First-principles data

Q: What does PBEsol ΔSCF on r2SCAN+rVV10 geometries give for a Cl atom (in Cl2Si; bonded to Si, and to Rh of the surface) of reacted SiHCl3 (split into Cl2Si (on Rh), H (on Rh) and Cl (on Rh)) on uncovered (111) face of rhodium (surface coverage 1.01 nm⁻²) (remark: its lab check passed, but had no case like this; other products may be lower)?
A: The core-level Cl 2p3/2 binding energy (from the Fermi level, calibrated to one measured line) is 198.80 eV.